Computed values

LaScO$_{3}$ (C2/m, #12), -0.5% biaxial strain parallel to (100) by DFT (r2SCAN) => longest Sc–X distance (X = first-shell neighbor) 2.212 Å, strain component in the direction normal to (100) 0.463 %